Q: What does r2SCAN+rVV10 give for tetragonal YSi2(001) on a cubic ZnSe(100) substrate?
A: The smallest cross-interface atomic separation is 2.36 Å and the interface dipole (ID) is -1.41 eV.

Q: What does r2SCAN+rVV10 give for Ag(001) on a LaScO3(100) (orthorhombic perovskite type) substrate (remark: this method failed a lab check: a work of adhesion's change between two substrates)?
A: The interface separation energy is 0.99 J/m², the work of adhesion (capped at twice the metal surface energy) is 0.99 J/m² and the contact angle is 104 degrees.

Q: What does r2SCAN+rVV10 give for cubic Co2MnGe(111) on a rhombohedral TlErS2(0001) substrate?
A: The smallest cross-interface atomic separation is 2.42 Å and the interface dipole (ID) is 1.21 eV.

Q: What does r2SCAN+rVV10 with HSE06 band edges give for orthorhombic Sr3Sn2O7(100)/orthorhombic Sr3P4(110)?
A: The valence band offset ΔEv (positive if lower in Sr3P4) is -2.32 eV and the conduction band offset ΔEc (positive if lower in Sr3P4) is 0.31 eV.

Q: What does r2SCAN+rVV10 give for cubic Ag(110) on a tetragonal AlInP2(100) [zincblende (110)] substrate?
A: The smallest cross-interface atomic separation is 2.49 Å and the interface dipole (ID) is -0.61 eV.

Q: What does r2SCAN+rVV10 give for P4/mmm MnGa(001) on I-42d CuBSe2(101) (remark: this method failed a lab check: work of separation)?
A: The work of separation per unit area is 2.35 J/m².

Q: What does r2SCAN meta-GGA give for the largely disordered CrY/amorphous Al2O3 interface (remark: a learned potential made the glass; this method failed its lab check)?
A: The effective work function is 3.247 eV.

Task: estimate the r2SCAN+rVV10 result for TaN(10-11) (P-6m2) on a rhombohedral NaErS2(10-14) substrate.
Answer: smallest cross-interface atomic separation 2.48 Å and interface dipole (ID) 1.19 eV

Task: estimate the r2SCAN meta-GGA result for the PtGa2–CdZnTe2(001) interface.
Answer: specific interface energy γi 0.69 J/m²

Task: estimate the r2SCAN meta-GGA result for substitutional W on the Ti site at the TiSi(111)/Si(001) interface (1.12·10¹⁴ at./cm²) (remark: an idealized interface; this method failed its lab check).
Answer: energy to transfer the dopant from the TiSi interior to the interface -0.49 eV and ΔΦBn (doped − undoped) -0.05 eV

Task: estimate the r2SCAN+rVV10 result for the IrO2(110)/1L-HfSe2 junction.
Answer: ideal work of separation (unrelaxed) 0.407 J/m², height of the monolayer above the substrate surface 2.248 Å, work function Φ of the contact 6.018 eV and change in E_vac after adding the 2D layer -0.412 eV

Task: estimate the HSE06 with spin–orbit coupling result for Hg0.0625Zn0.9375Se0.375Te0.625/MgSe, coherently strained to (001)-oriented MgSe.
Answer: conduction band offset ΔEc (positive if lower in Hg0.0625Zn0.9375Se0.375Te0.625) 0.284 eV, valence band offset ΔEv (positive if lower in MgSe) 1.596 eV, calculated energy gap of Hg0.0625Zn0.9375Se0.375Te0.625 1.644 eV and calculated energy gap of MgSe 3.524 eV

Task: estimate the r2SCAN+rVV10 result for Pm-3m FeNi3(100) on Fd-3m MgSc2S4(100).
Answer: smallest cross-interface atomic separation 2.18 Å and interface dipole (ID) -0.45 eV

Q: What does r2SCAN meta-GGA give for interstitial Cl at the ZrSi2(010)/Si(001) interface (1.69·10¹⁴ at./cm²) (remark: another sort of site lies lower; the contact is strongly strained; a lone dopant may differ; an idealized interface; this method failed its lab check)?
A: The dopant energy difference (ZrSi2 interior minus Si interior) is -1.60 eV.

Q: What does HSE06 hybrid DFT give for interfacial Ga on Si lattice sites at the Al(001)/Si(001) contact (1.69·10¹⁴ at./cm²) (remark: another sort of site lies lower; the contact is strongly strained; an idealized interface; the same calculation in r2SCAN failed its lab check)?
A: The interface segregation energy E_seg with respect to bulk Si is -0.88 eV.

Q: What does r2SCAN+rVV10 give for Pnma TiSi(110) on C2/c Al2Ge2O7(100)?
A: The smallest cross-interface atomic separation is 1.67 Å and the interface dipole (ID) is -1.15 eV.

Q: What does r2SCAN+rVV10 give for TaN(10-11) (P-62m) on a tetragonal Si3Ge(112) [diamond structure (110)] substrate?
A: The smallest cross-interface atomic separation is 1.77 Å and the interface dipole (ID) is -0.68 eV.

Q: What does HSE06 with spin–orbit coupling give for Si1−xGex (x = 0.71875)/Si1−xGex (x = 0.84375), coherently strained to (001)-oriented Si0.25Ge0.75?
A: The conduction band offset ΔEc (positive if lower in Si0.28125Ge0.71875) is 0.100 eV, the valence band offset ΔEv (positive if lower in Si0.15625Ge0.84375) is -0.118 eV, the calculated energy gap of Si0.28125Ge0.71875 is 0.917 eV and the calculated energy gap of Si0.15625Ge0.84375 is 0.899 eV.

Task: estimate the r2SCAN+rVV10 result for AgMg(110) on a Hf-terminated SrHfO3(010) (orthorhombic perovskite type) substrate.
Answer: interfacial spacing d 2.00 Å

Task: estimate the r2SCAN with hybrid band edges result for amorphous Ca0.7Sc0.3O1.15 on 4H-SiC (remark: a learned potential made the glass).
Answer: valence band offset (barrier for holes) 2.862 eV

Q: What does r2SCAN+rVV10 give for tetragonal RuIn3(100) on a cubic Sc4C3(100) substrate?
A: The smallest cross-interface atomic separation is 2.21 Å.

Q: What does r2SCAN+rVV10 give for cubic NdB6(111) on an orthorhombic NiSi(001) substrate?
A: The work of separation per unit area is 2.14 J/m², the smallest cross-interface atomic separation is 1.95 Å and the contact potential difference V_CPD is -0.57 eV.

Task: estimate the HSE06 hybrid DFT result for bismuth replacing silicon at the interface between type-B NiSi2(111) and Si(111) (1.95·10¹⁴ at./cm²) (remark: a nearly equal site gives another shift; an idealized interface; the same calculation in r2SCAN failed its lab check).
Answer: interface segregation energy E_seg with respect to bulk Si -0.73 eV, energy to transfer the dopant from the NiSi2 interior to the interface -1.74 eV, dopant energy difference (NiSi2 interior minus Si interior) 1.01 eV and ΔΦBn (doped − undoped) -0.41 eV

Q: What does r2SCAN+rVV10 give for tetragonal AgInS2(110) on a tetragonal InGaP2(100) [zincblende (110)] substrate?
A: The work of separation per unit interface area is 1.45 J/m², the min. cross-interface atomic distance is 2.32 Å and the interfacial dipole step Δ_dip is 0.12 eV.

Task: estimate the r2SCAN with HSE06 band edges result for Nb3Mn on amorphous HfO2 (remark: a learned potential made the glass; doubtful).
Answer: hole Schottky barrier 4.09 eV

Task: estimate the r2SCAN+rVV10 result for hexagonal AlN(10-10) on a rhombohedral CaMgC2O6(10-14) substrate.
Answer: work of separation per unit area 1.80 J/m², smallest cross-interface atomic separation 1.88 Å and interface dipole (ID) 0.81 eV

Task: estimate the r2SCAN+rVV10 result for P42/mnm TaO2(100) on Pnma MoO3(100) (remark: this method failed a lab check: work of separation).
Answer: work of separation per unit area 2.29 J/m²

Q: What does r2SCAN meta-GGA give for the Zn–GaP(001) interface?
A: The specific interface energy γi is 0.54 J/m².

Task: estimate the HSE06 with spin–orbit coupling result for Si1−xGex (x = 0.09375)/Si1−xGex (x = 0.3125), coherently strained to (110)-oriented Si.
Answer: conduction band offset ΔEc (positive if lower in Si0.90625Ge0.09375) 0.043 eV, valence band offset ΔEv (positive if lower in Si0.6875Ge0.3125) -0.235 eV, calculated energy gap of Si0.90625Ge0.09375 1.039 eV and calculated energy gap of Si0.6875Ge0.3125 0.848 eV

Task: estimate the r2SCAN meta-GGA result for TiSi on Si(110), with segregated Bi.
Answer: specific interface energy γi 1.42 J/m²

Q: What does r2SCAN with HSE06 band edges give for the Os–InAlP2(001) interface (remark: this method failed a lab check: a barrier's change between two contacts on one III–V crystal; this method failed a lab check: a barrier's change between two nitrides or other such compounds on Si or Ge)?
A: The electron Schottky barrier is 1.07 eV and the hole Schottky barrier is 1.16 eV.

Task: estimate the r2SCAN+rVV10 result for tetragonal Nb4N5(001) on a hexagonal AlN(10-10) substrate (remark: this method failed a lab check: work of separation).
Answer: work of separation per unit area 1.89 J/m²